Calculated properties

A neutral yttrium vacancy in F$_{6}$GaY (Fm-3m) (32-atom cell) was studied in DFT-PBEsol, where its total spin magnetic moment of the cell equals 3 Bohr magnetons and its highest spin magnetic moment among all atomic sites equals 0.387 Bohr magnetons.
A (110) slab of Co$_{4}$Ti$_{3}$V (P4/mmm) (8.3 Å film) was studied in DFT-r2SCAN (remark: doubtful), where its density of states within about 0.2 eV of the Fermi energy equals 0.619 states/eV per atom, its spin polarization near E$_{F}$ equals 18.20 % and its highest spin magnetic moment among all atomic sites equals 1.718 Bohr magnetons.
Within DFT-PBEsol, Ta3NbV (C2/m) is found to have a cell volume per atom of 17 Å^3/atom.
A (11-20) slab of Ag$_{2}$CaS$_{2}$ (P-3m1) (6.2 Å film) was studied in LDA+SOC, where its electron affinity χ equals 3.8 eV.
A neutral copper vacancy in CuKMgS$_{2}$ (P2/c) (40-atom cell) was studied in DFT-r2SCAN, where its total spin magnetic moment of the cell equals 1 Bohr magnetons and its highest spin magnetic moment among all atomic sites equals 0.352 Bohr magnetons.
Within HSE12, a phosphorus atom occupying a carbon lattice site (site 1 of 7) in C$_{7}$Mo$_{3}$Nb$_{2}$W$_{2}$ (P3m1) (4.76% P) is found to have a density of states within about 0.4 eV of the Fermi energy of 0.224 states/eV per atom.
The (11-20) surface of NaCrSe2 (R3m) (7.4 Å film) was studied in DFT-PBEsol, where its E$_{vac}$ − E$_{F}$ equals 4.1 eV.
A neutral magnesium vacancy in Ge$_{2}$MgSrZn (I-4m2) (25-atom cell, from the pure elements) was studied in r²SCAN+SOC (remark: doubtful: it includes the strain energy of another functional's geometry), where its formation energy equals 0.9 eV.
Cs$_{2}$Ge$_{2}$PbTe$_{4}$ (C2/m) was studied in SevenNet-l3i5 (machine-learned potential), where its elastic-constant Debye temperature T$_{D}$ equals 103.7 K.
Within DFT-HSE06, SnGe3STeSe2 (Pm) (remark: doubtful: it includes the strain energy of another functional's geometry) is found to have a mixing enthalpy with respect to Pm SnGe$_{3}$STe$_{3}$ and Pm SnGe$_{3}$SSe$_{3}$ of -2.543 meV atom⁻¹.
Cs$_{2}$F$_{12}$GeK$_{2}$Sn (C2) was studied in DFT-r2SCAN, where its cell volume per atom equals 22 Å^3/atom.
Within DFT-HSE06, a neutral iridium vacancy (site 2 of 3) in Ge$_{3}$Ir$_{4}$La$_{2}$Ti (P-4m2) (30-atom cell) is found to have a density of states within about 0.4 eV of the Fermi energy of 0.519 states/eV per atom.
Within HSEsol, a (010) slab of BaGaIn$_{2}$ (Amm2) (10.1 Å film) is found to have a theoretical energy gap of 0.0 eV.
Within DFT-PBEsol, AlCuIrZr (F-43m) is found to have a density of states within about 0.4 eV of the Fermi energy of 0.612 states/eV per atom.
A neutral iridium vacancy (site 2 of 2) in BaIr (P6$_{3}$/mmc) (32-atom cell, Ir-rich) was studied in MS0 (remark: doubtful: it includes the strain energy of another functional's geometry), where its formation energy equals 1.5 eV.
Ga$_{2}$GeSn$_{3}$Y$_{4}$ (Cm) was studied in MACE-MPA-0 (machine-learned potential), where its cell volume per atom equals 25 Å^3/atom.
A (001) slab of Al$_{2}$GeMgO$_{6}$ (C2/c) (10.0 Å film) was studied in DFT-r2SCAN, where its E$_{vac}$ − E$_{VBM}$ equals 7.4 eV.
A neutral selenium vacancy (site 2 of 3) in Cd$_{2}$HgSe$_{3}$ (P2$_{1}$) (24-atom cell, from the pure elements) was studied in DFT-PBEsol, where its formation energy equals 1.8 eV.
Within DFT-r2SCAN, a neutral scandium vacancy in NPtScTi$_{2}$ (I4/mcm) (30-atom cell) is found to have a density of states within about 0.4 eV of the Fermi energy of 0.601 states/eV per atom.
Within SCAN+rVV10, a phosphorus atom occupying a selenium lattice site (site 3 of 4) in In$_{8}$SSe$_{4}$Te$_{3}$ (P3m1) (1 in 12) (remark: doubtful: it includes the strain energy of another functional's geometry) is found to have a ΔE$_{sub}$ of 1.7 eV.
A (010) slab of Ga$_{2}$In$_{3}$P$_{4}$Sb (Cm) (4.1 Å film) was studied in DFT-HSE06, where its electron affinity χ equals 3.4 eV.
Within optB88-vdW, Li substituting for Si in YSi2 (P6/mmm) (1 in 16) (remark: doubtful: it includes the strain energy of another functional's geometry) is found to have a ΔE$_{sub}$ of -1.3 eV.
Within DFT-HSE06, the (100) surface of BaMgAsF (P4/nmm) (6.5 Å film) is found to have a specific surface energy of 0.8 J m⁻².
A (10-10) slab of IrLa (P6$_{3}$/mmc) (7.7 Å film) was studied in TM, where its theoretical energy gap equals 0.0 eV.